DFT (PBEsol) gives MoCrBi4 (space group C2) an electronic density of states near the Fermi level (within about 0.4 eV) of 0.826 states/eV per atom and a highest spin magnetic moment among all atomic sites of 3.044 μ_B.
DFT (PBE) gives ZrCo6Ge6 (space group P6/mmm) an electronic density of states near the Fermi level (within about 0.4 eV) of 0.766 states/eV per atom.
DFT (LDA) predicts that TaMo3S8 (space group P-6m2) (biaxial ε_∥ = -1.5%, (0001) plane) has an electronic density of states near the Fermi level (within about 0.4 eV) of 0.173 states/eV per atom.
PBE+D3(BJ) gives Mo4Se3Te5 (space group Pm) an electronic density of states near the Fermi level (within about 0.4 eV) of 0.344 states/eV per atom.
DFT (r2SCAN) gives TaRh2CuAl8 (space group Cmmm) an electronic density of states near the Fermi level (within about 0.4 eV) of 0.372 states/eV per atom.
RPBE predicts that CaCo6Ge3Si3 (space group P-6m2) (under 3 GPa pressure) has an electronic density of states near the Fermi level (within about 0.4 eV) of 0.608 states/eV per atom.
DFT (LDA) predicts that Ge3C2S2 (space group P3) (biaxially strained by +3% in the (0001) plane, cell otherwise fixed) has an electronic density of states near the Fermi level (within about 0.4 eV) of 0.175 states/eV per atom.
DFT (r2SCAN) predicts that CoNi4Si10 (space group I4/m) (biaxial ε_∥ = +2%, (001) plane) has an electronic density of states near the Fermi level (within about 0.4 eV) of 0.203 states/eV per atom and a mean biaxial stress (tension positive) of 4.048 GPa.